Simulation summary

When CeRbS2 (space group R-3m, rhombohedral) is calculated with HSE03, the calculated band gap Eg is 2.77 eV. When Sc2MoAl2Ga (space group C2/m) is calculated with LDA, the calculated band gap Eg is 0.00 eV. When SnZrHf2Se6S2 (space group C2, monoclinic) is calculated with SOGGA, the calculated band gap Eg is 0.00 eV. We ran HSE06 on AlAu2Pd2 (space group I4/mmm, tetragonal) and found that its calculated band gap Eg is 0.00 eV.